Fe₄CoNi₅ (P4/m, #83) by phonons alone in PBEsol, with the spins held in order, at 300 K -> ρ_ph(300 K) 2.21 uOhm cm, electron MFP for e-ph scattering ℓ_e-ph(300 K) 67.1 nm
ThCoBi (F4̄3m, #216) by r2SCAN -> enthalpy of formation -0.44 eV atom⁻¹